In<sub>6</sub>WO<sub>12</sub> (R-3), temperature: 300 by Boltzmann equation in PET-MAD, on a structure that the potential relaxed and DFT didn't → BTE-calculated κ<sub>latt</sub> in the direction of easiest heat flow at room temperature (ML interatomic potential) 3.80 W/m·K, phonon thermal conductivity κ<sub>ph</sub> in the direction where it is lowest, from the Boltzmann equation with an ML potential at room temperature 2.48 W/m·K, max-to-min anisotropy ratio of the phonon thermal conductivity at room temperature from BTE calculations with a machine-learned force field 1.53, average phonon linewidth as a percentage of frequency at room temperature from a BTE calculation with a machine learning potential (MLP) 3.9 %, four-phonon scattering fraction for heat-carrying phonons at room temperature (BTE, MLIP) 7 %, thermal-conductivity-weighted median phonon mean free path at room temperature from the BTE with a machine-learning interatomic potential 16.3 nm